normal Si-O bond in the near-interface region of the SiO$_{2}$/Si(001) stack, 0.7 Å into the amorphous SiO2 from interface 1, total charge 0, reaction: among the atoms of Si-O + HF, a step that breaks F-H and forms Si-F and O-H | HISS (remark: one path at one site in one model; a more direct path may be much lower; not checked against measurements) | reverse activation energy: 0.41 eV